Simulation summary

A Ga vacancy (V_Ga) in zinc-blende GaAs (#216) (charge 0, spin 3/2, about C3v symmetry, nucleus: As with 4 Ga at 2.45 to 2.47 Å, 7.96 Å from the atom with the most spin, mean of 3 alike) was studied in r2SCAN on HSE06 geometries (remark: the isotropic part lacks core polarization; in a test radical the isotropic part was over 25% off the all-electron value), where its isotropic ⁷⁵As hyperfine coupling a equals 9.20 MHz and its axial ⁷⁵As hyperfine coupling b (A∥ = a + 2b) equals 4.95 MHz.